Computed values

Crystal; Space group; Case; Method; Remark; Energy of formation [eV per atom]
IrGaO4 (iridium gallium oxide); I41md, no. 109; -; BLYP; doubtful: it includes the strain energy of another functional's geometry; -1.2
MgLaYAg intermetallic; P4mm, no. 99; -; r2SCAN meta-GGA; -; -0.2
LaSc2Ni; P4/mmm; -; mBEEF; doubtful: it includes the strain energy of another functional's geometry; -0.2
Co2AsTe2; P63/mmc, no. 194; sheet, 1 layer; DFT-LDA; doubtful: it includes the strain energy of another functional's geometry; -0.1
Ti5Ru6As (titanium ruthenium arsenide); Immm, no. 71; -; BEEF-vdW; doubtful: it includes the strain energy of another functional's geometry; -0.7
Na2LiMoO3F3; R3, no. 146; -; DFT-LDA; -; -2.7
MgCuP (magnesium copper phosphide); P63mc, no. 186; -; HSE06 hybrid DFT; -; -0.5
Pd8SbP2; C2/m, no. 12; -; DFT-LDA; doubtful: it includes the strain energy of another functional's geometry; -0.5
AuCuIn intermetallic; I4/mmm, no. 139; -; vdW-DF-cx; doubtful: it includes the strain energy of another functional's geometry; -0.1
Cu4Mo3WO14 (copper molybdenum tungsten oxide); P1, no. 1; -; GGA-PBEsol; doubtful: the cell isn't fully relaxed; -1.6
BaSr2LaRuZnO8; Amm2, no. 38; -; r2SCAN meta-GGA; -; -2.6
Pt2AuPd5 intermetallic; I4/mmm, no. 139; -; PET-OMAD-S (machine-learned potential); -; 0.0